Computed values

1. tetragonal Ga2Co3 in P4/mmm: DFT (r2SCAN) (remark: doubtful) D(E) averaged from about 0.2 eV below to about 0.2 eV above E_F 0.537 states/eV per atom, spin polarisation near the Fermi level -37.59 %, maximum atom-resolved spin moment 2.119 μB
2. Ge7C in P-43m, -1.6% biaxial strain in the (111) plane: GFN1-xTB (tight binding) D(E) averaged from about 0.2 eV below to about 0.2 eV above E_F 0.098 states/eV per atom, E_strained − E_unstrained 5.174 meV/atom, average in-plane stress (σ_xx + σ_yy)/2 (tensile > 0) -2.453 GPa
3. monoclinic Al4TiIr3 in P2/m, on the lattice of Ir3CuAl4: LDA (VWN) D(E) averaged from about 0.2 eV below to about 0.2 eV above E_F 0.417 states/eV per atom
4. orthorhombic Al3CoRu2 in Cmmm: WC D(E) averaged from about 0.2 eV below to about 0.2 eV above E_F 0.765 states/eV per atom
5. Ti2Ir3CuSi4 in P-4m2, on the lattice of Zr2Ir3CuSi4: LAK D(E) averaged from about 0.2 eV below to about 0.2 eV above E_F 0.495 states/eV per atom
6. orthorhombic RhN2 in Pnnm, +1.6% uniaxial strain along [010], other dimensions held: DFT (PBEsol) D(E) averaged from about 0.2 eV below to about 0.2 eV above E_F 0.477 states/eV per atom, E_strained − E_unstrained 4.233 meV/atom, uniaxial normal stress (compression negative) 10.01 GPa
7. rhombohedral Sc2NAs in R-3m: DFT (LDA) D(E) averaged from about 0.2 eV below to about 0.2 eV above E_F 0.280 states/eV per atom, average Fermi velocity 5.309 10⁵ m/s
8. Sn2GeSi in R-3m, +2.4% biaxial strain in the (11-20) plane: DFT (r2SCAN) D(E) averaged from about 0.2 eV below to about 0.2 eV above E_F 0.121 states/eV per atom, average in-plane stress (σ_xx + σ_yy)/2 (tensile > 0) 2.620 GPa
9. cubic AgNb3 in Pm-3n: HSEsol D(E) averaged from about 0.2 eV below to about 0.2 eV above E_F 1.231 states/eV per atom
10. hexagonal TaMoS4 in P-6m2, -0.5% uniaxial strain along [0001]: rev-vdW-DF2 D(E) averaged from about 0.2 eV below to about 0.2 eV above E_F 0.410 states/eV per atom
11. tetragonal Pd2Ag3Rh in P4/mmm: r²SCAN-L D(E) averaged from about 0.2 eV below to about 0.2 eV above E_F 0.747 states/eV per atom, spin polarisation near the Fermi level -40.14 %, maximum atom-resolved spin moment 0.809 μB
12. cubic USi3 in Pm-3m: rVV10 D(E) averaged from about 0.2 eV below to about 0.2 eV above E_F 0.809 states/eV per atom, average Fermi velocity 4.099 10⁵ m/s, G_Hill 94.35 GPa, VRH-averaged elastic modulus E 225.4 GPa, C11 223.4 GPa, C12 72.78 GPa
13. orthorhombic In2NiIr2Zr3Mg in Amm2: AM05 D(E) averaged from about 0.2 eV below to about 0.2 eV above E_F 0.636 states/eV per atom
14. monoclinic Sn4AgAuCuCo in Cm: DFT (r2SCAN) D(E) averaged from about 0.2 eV below to about 0.2 eV above E_F 0.402 states/eV per atom, spin polarisation near the Fermi level -14.93 %, maximum atom-resolved spin moment 0.802 μB
15. orthorhombic W2Si3C5 in Imm2, +1.5% uniaxial strain along [010]: DFT (r2SCAN) D(E) averaged from about 0.2 eV below to about 0.2 eV above E_F 0.359 states/eV per atom, E_strained − E_unstrained 2.263 meV/atom, uniaxial normal stress (compression negative) 4.116 GPa
16. PtIn3 in I4/mmm: BLYP D(E) averaged from about 0.2 eV below to about 0.2 eV above E_F 0.468 states/eV per atom, average Fermi velocity 8.022 10⁵ m/s
17. Ru3CoPt2Ni2 in Pmmm: DFT (r2SCAN) D(E) averaged from about 0.2 eV below to about 0.2 eV above E_F 0.909 states/eV per atom, spin polarisation near the Fermi level -35.70 %, maximum atom-resolved spin moment 2.092 μB
18. TaNbPd6 in P-6m2, +2% biaxial strain in the (11-20) plane: BEEF-vdW D(E) averaged from about 0.2 eV below to about 0.2 eV above E_F 0.521 states/eV per atom
19. Ba2PtHgN in P4/mmm: DFT (PBEsol) D(E) averaged from about 0.2 eV below to about 0.2 eV above E_F 0.669 states/eV per atom
20. alpha-VSr2O4, -1.5% biaxial strain in the (100) plane, other dimensions held: DFT (LDA) D(E) averaged from about 0.2 eV below to about 0.2 eV above E_F 0.321 states/eV per atom, spin polarisation near the Fermi level 78.51 %, maximum atom-resolved spin moment 0.651 μB
21. hexagonal In3PdIrHf3 in P-6, +2% biaxial strain in the (11-20) plane: optB88-vdW D(E) averaged from about 0.2 eV below to about 0.2 eV above E_F 0.403 states/eV per atom
22. Ta2Re in I4/mmm: HSE12 D(E) averaged from about 0.2 eV below to about 0.2 eV above E_F 0.244 states/eV per atom, average Fermi velocity 9.074 10⁵ m/s, G_Hill 156.4 GPa, VRH-averaged elastic modulus E 394.0 GPa, C11 522.0 GPa, C12 157.1 GPa
23. orthorhombic BiSb3S3Te3 in Imm2, at 4 GPa: DFT (r2SCAN) D(E) averaged from about 0.2 eV below to about 0.2 eV above E_F 0.469 states/eV per atom
24. tetragonal AlAg2Ca3 in P4/mmm: DFT (LDA) D(E) averaged from about 0.2 eV below to about 0.2 eV above E_F 0.645 states/eV per atom